Calculated properties

Q: What does LAK ΔSCF on r2SCAN geometries give for an O atom (of a hydroxyl; neighbours Ga at 1.92 Å (which has 4 O), Ga at 1.98 Å (4 O); H at 0.977 Å; 0.98 Å from the defect) at interstitial H (charge +1; as a hydroxyl; nearest metals Ga at 2.4 Å, Ga at 2.5 Å, Ga at 2.5 Å, Ga at 2.6 Å and In at 3.2 Å) in amorphous In-Ga oxide (In:Ga = 1:1) (remark: a learned potential made the glass; without the cell's charged background, about 0.2 eV higher per unit of positive charge)?
A: The EB(O 1s) − ⟨EB(O 1s, defect-free film)⟩ is 1.99 eV.

Q: What does PBEsol ΔSCF on HSE06 geometries give for an O atom (bonded to 3 Al at 1.75 to 2.00 Å; 2.4 Å from the defect's centre; 3.0 Å into the amorphous Al2O3 from the interface) at an O vacancy with added 2 H (charge +4; 1.4 Å into the amorphous Al2O3 from the interface) in a stack of amorphous Al2O3 on amorphous SiO2 (remark: atoms' shifts narrowly missed their lab check; one small model of the interface; includes a wider rearrangement of the stack; an unsure alignment; the passivant doesn't stay bonded at the defect)?
A: The XPS binding-energy shift of O 1s from the same atom's defect-free value is 2.09 eV, the contribution of initial-state effects to the oxygen 1s XPS shift compared with the same atom without the defect is 2.08 eV and the core-hole screening contribution to the O 1s shift with respect to the same atom in the absence of the defect is 0.01 eV.

Task: estimate the LAK ΔSCF on r2SCAN geometries result for an O atom (neighbours Ga at 1.89 Å (which has 4 O), Zn at 1.91 Å (3 O), Zn at 2.08 Å (4 O), Zn at 2.11 Å (4 O); 2.95 Å from the defect) at an O vacancy holding one H (charge +1; as H on metal; the missing O was bonded to 1 Ga and 2 Zn; nearest metals Ga at 1.8 Å, Zn at 1.9 Å, Zn at 2.6 Å, Zn at 3.4 Å and Ga at 3.4 Å) in amorphous oxide of Ga and Zn in the atomic ratio 1:2 (remark: not checked against measurements; a learned potential made the glass; without the cell's charged background, about 0.2 eV higher per unit of positive charge).
Answer: EB(O 1s) − ⟨EB(O 1s, defect-free film)⟩ 0.69 eV

Q: What does r2SCAN ΔSCF on HSE06 geometries give for an O atom (bonded to 1 H at 1.01 Å, 2 In at 2.12 to 2.19 Å and 1 W at 2.37 Å; bonded to the added H and W; 6.0 Å into the amorphous InGaZnO4 from the other interface) at W on Ga's site with added H (charge +3; spin moment 1 μB; 6.8 Å into the amorphous InGaZnO4 from the interface) in a stack of non-crystalline SiO₂ layer over a non-crystalline InGaZnO₄ underlayer (remark: atoms' shifts narrowly missed their lab check; one small model of the interface; the mean of any spin-split line; includes a wider rearrangement of the stack; an unsure alignment)?
A: The XPS binding-energy shift of O 1s from the same atom's defect-free value is 2.34 eV.

Task: estimate the LAK ΔSCF on r2SCAN geometries result for an O atom (neighbours Zn at 1.95 Å (which has 4 O), In at 2.11 Å (6 O), In at 2.14 Å (6 O); 3.74 Å from the defect) at an O vacancy with one H 2.7 Å away (charge -1; as H on metal; the missing O was bonded to 4 Zn; the metals nearest to the vacant site are Zn at 1.6 Å, Zn at 1.7 Å, Zn at 1.7 Å, Zn at 2.8 Å and Zn at 3.1 Å) in amorphous oxide of In and Zn in the atomic ratio 1:5 (remark: not checked against measurements; a learned potential made the glass; metals trap two of the electrons, and in HSE06 such forms are almost never as stable as charge +1; without the cell's charged background, about 0.2 eV higher per unit of positive charge).
Answer: EB(O 1s) − ⟨EB(O 1s, defect-free film)⟩ -0.53 eV

Q: What does PBEsol ΔSCF on r2SCAN+rVV10 geometries give for an O atom (in C8H24N4O3Ta; bonded to C, O and Ta) of the adsorbed product of the step O-Ta(NMe2)4* + O3 → O-Ta(NMe2)3(NMeCH2-OOOH)* (earlier: Ta(NMe2)5 binds at O-H and loses NMe2 as HNMe2) on α-cristobalite SiO2(101) with 4.9 single silanols per nm² (coverage 0.61 per nm²) (remark: not checked against measurements; the product may have lower forms; less sure, as electrons probably drifted into a level that the hole pulls down)?
A: The O 1s core-electron binding energy shift (ΔCEBE) relative to O bound to O in an isolated O₃ molecule is -3.00 eV.

Q: What does LAK ΔSCF on r2SCAN geometries give for an O atom (neighbours Ga at 1.85 Å (which has 4 O), In at 2.08 Å (4 O), In at 2.16 Å (6 O)) in amorphous In-Ga oxide (In:Ga = 2:1) (defect-free, quenched sample 6) (remark: not checked against measurements; a learned potential made the glass)?
A: The EB(O 1s) − ⟨EB(O 1s, defect-free film)⟩ is 0.24 eV.

Q: What does r2SCAN ΔSCF on HSE06 geometries give for an O atom (bonded to 1 H at 0.99 Å, 1 Al at 1.83 Å and 1 Ga at 1.96 Å; bonded to the added H; at the interface) at an O vacancy with added 2 H (charge +4; 0.7 Å into the amorphous InGa3Zn2O8 from the interface) in a stack of non-crystalline Al₂O₃ layer over a non-crystalline InGa₃Zn₂O₈ underlayer (remark: atoms' shifts narrowly missed their lab check; one small model of the interface; includes a wider rearrangement of the stack; the passivant doesn't stay bonded at the defect)?
A: The core-level O 1s binding-energy shift (relative to the mean line inside the atom's own layer without the defect) is 2.66 eV.

Q: What does HSE06 ΔSCF on r2SCAN+rVV10 geometries give for an O atom (in ClMoO2; bonded to Mo) of reacted MoO2Cl2 (split into ClMoO2 (on O and Y) and Cl (on Y)) on fluorinated bixbyite Y2O3(111), with 3.1 bridging F per nm² (coverage 0.52 per nm²) (remark: not checked against measurements; other products may be lower; less sure, as electrons probably drifted into a level that the hole pulls down)?
A: The O 1s XPS chemical shift referenced to the O atom bonded to Mo in the free MoO₂Cl₂ molecule is -2.01 eV.

Task: estimate the HSE06 ΔSCF on r2SCAN geometries result for an O atom (neighbours Ga at 1.84 Å (which has 4 O), Zn at 1.93 Å (4 O), Zn at 2.12 Å (4 O), Zn at 2.20 Å (4 O)) in amorphous oxide of Ga and Zn in the atomic ratio 1:1 (quenched structure 8, no defects) (remark: not checked against measurements; a learned potential made the glass).
Answer: EB(O 1s) − ⟨EB(O 1s, defect-free film)⟩ 0.30 eV

Task: estimate the LAK ΔSCF on r2SCAN geometries result for an O atom (neighbours In at 2.06 Å (which has 3 O), In at 2.19 Å (6 O), In at 2.20 Å (6 O); 1.71 Å from the defect) at an O vacancy with two H 4.1 and 4.2 Å away (charge 0; as two H on metals; the missing O was bonded to 4 In; the metals nearest to the vacant site are In at 2.3 Å, In at 2.6 Å, In at 2.6 Å, In at 2.8 Å and Zn at 3.0 Å) in amorphous oxide of In and Zn in the atomic ratio 1:2 (remark: not checked against measurements; a learned potential made the glass).
Answer: EB(O 1s) − ⟨EB(O 1s, defect-free film)⟩ -0.49 eV

Q: What does r2SCAN ΔSCF give for an O atom (neighbours Ga at 1.84 Å (which has 4 O), Ga at 1.87 Å (4 O), Ga at 2.04 Å (6 O)) in amorphous In-Ga-Zn oxide (In:Ga:Zn = 1:4:1) (defect-free, quenched sample 3) (remark: not checked against measurements; a learned potential made the glass)?
A: The EB(O 1s) − ⟨EB(O 1s, defect-free film)⟩ is -0.02 eV.

Q: What does HSE06 ΔSCF give for an O atom (bonded to 1 Si at 1.64 Å and 2 Zr at 2.13 to 2.23 Å; 4.9 Å from the defect's centre; 0.1 Å into the amorphous ZrO2 from the interface) at an O vacancy (charge +1; spin moment 1 μB; 2.8 Å into the amorphous ZrO2 from the interface) in a stack of non-crystalline ZrO₂ layer over a non-crystalline SiO₂ underlayer (remark: atoms' shifts narrowly missed their lab check; one small model of the interface; the mean of any spin-split line; includes a wider rearrangement of the stack; atoms move off their sites)?
A: The XPS binding-energy shift of O 1s from the same atom's defect-free value is 0.90 eV.

Q: What does r2SCAN ΔSCF give for an O atom (neighbours Ga at 1.91 Å (which has 5 O), Zn at 1.92 Å (5 O), Ga at 2.07 Å (5 O), Zn at 2.13 Å (5 O); 3.68 Å from the defect) at an O vacancy (charge 0; the missing O was bonded to 3 Ga; nearest metals Ga at 1.6 Å, Ga at 1.7 Å, Ga at 2.1 Å, Zn at 2.8 Å and Ga at 3.0 Å) in amorphous oxide of Ga and Zn in the atomic ratio 5:1 (remark: not checked against measurements; a learned potential made the glass)?
A: The EB(O 1s) − ⟨EB(O 1s, defect-free film)⟩ is -1.16 eV.

Q: What does RPBE ΔSCF on r2SCAN+rVV10 geometries give for an O atom (in C4CrO4; bonded to C; one of 3 alike) of reacted Cr(CO)6 (split into C4CrO4 (on Ir), CO2 (with O from the slab, with no bond to the surface) and CO (on Ir)) on Ir(111), with a quarter layer of O in fcc hollows (2×2) (coverage 0.98 per nm²) (remark: not checked against measurements; other products may be lower)?
A: The O 1s BE shift (after adding the work function of the surface without adsorbates, reference: O attached to C in Cr(CO)₆ vapor) is -2.22 eV.

Task: estimate the HSE06 ΔSCF on r2SCAN geometries result for an O atom (of a hydroxyl; neighbours Ga at 1.82 Å (which has 4 O), Zn at 1.99 Å (4 O); H at 1.000 Å; 1.0 Å from the defect) at interstitial H (charge -1; as a hydroxyl; nearest metals Ga at 2.3 Å, Zn at 2.4 Å, In at 2.9 Å, Zn at 3.1 Å and In at 3.3 Å) in amorphous In-Ga-Zn oxide (In:Ga:Zn = 2:1:2) (remark: a learned potential made the glass; the structure isn't a minimum in HSE06; metals trap two of the electrons, and in HSE06 such forms are almost never as stable as charge +1; includes a lasting rearrangement of the glass; without the cell's charged background, about 0.2 eV higher per unit of positive charge).
Answer: EB(O 1s) − ⟨EB(O 1s, defect-free film)⟩ 1.23 eV